Calculations on a (101)-oriented tetragonal Cu<sub>2</sub>ZnI<sub>4</sub> surface (I-42m) (15.9 Å thick film) with DFT (r2SCAN) yield a surface formation energy of 0.12 J m⁻².
Calculations on a (100)-oriented tetragonal RhCo surface (I4<sub>1</sub>/amd) (7.2 Å thick film) with PET-OMat-S (machine-learned potential) yield a surface formation energy of 2.36 J m⁻².
With DFT-PBEsol, we obtain for a (11-20)-oriented hexagonal Sc<sub>4</sub>C<sub>2</sub>SbTe surface (P-6m2) (6.9 Å thick film) a surface formation energy of 1.30 J m⁻².
Calculations on the (110) surface of CaMgAu2 (P4/mmm) (12.1 Å film) with r2SCAN+SOC (remark: doubtful: it includes the strain energy of another functional's geometry) yield a surface formation energy of 0.78 J m⁻².